First-principles data

Crystal	Space group	Theory	N(E) within ~0.4 eV of EF [states/eV per atom]
Zr2AuGe2	P4/mbm	DFT (PBEsol)	0.413
YScGa	P4/nmm	DFT (r2SCAN)	1.070